Computed values

rhombohedral BiAlO3 (R3c, no. 161) was studied in r²SCAN, where its m_h* (Fröhlich model) equals 2.2 m_0 and its electron effective mass in the Fröhlich model equals 0.39 m_0.